{"compound": "α-cristobalite SiO2(101) with 4.9 single silanols per nm²", "system": "band of the O-H stretch of hydrogen-bonded OH bonded to Si (the higher in wavenumber of 2 such; one mode per cell) at the reacting site after the step O-Ru(C5H5)(CO)2* + H2O → O-Ru(OH)(CO)2* + CpH (earlier: RuCpEt(CO)2 binds at O-H and loses Et as C2H6), 1.6 nm² cell", "method": "DFT-PBEsol", "remark": "the product may have lower forms", "average bond length for the stretching mode [Å]": 0.990}
{"compound": "β-Si3N4(0001) with no adsorbed species", "system": "band of the N-C stretch of CH3 bonded to N (mixed with the C-C stretch of CH3 bonded to C; the lower in wavenumber of 2 such; one mode per cell) at the reacting site after the step Hf(NEtMe)4 → Hf(NEtMe)3* + NEtMe*, supercell cross-section 1.5 nm²", "method": "r²SCAN+rVV10", "remark": "the product may have lower forms", "average bond length for the stretching mode [Å]": 1.496, "bond-parallel Cartesian force constant k∥ between the two bonded atoms [eV/Å²]": 15.2, "band composition (share of the assigned motion) [%]": 52}